When the (0001) surface plane of Bi₃Se₃O (space group P6₃/m, hexagonal) (6.0 Å thick layer) is calculated with GAM, the calculated band gap is 0.0 eV.
We ran vdW-DF-cx on Cd substituting for Ag (site 1 of 3) in CsAg3F6 (space group P1) (1 in 9) (remark: doubtful) and found that its net spin moment of the cell is 0.000 μB and its largest spin moment on one atom is 0.000 μB.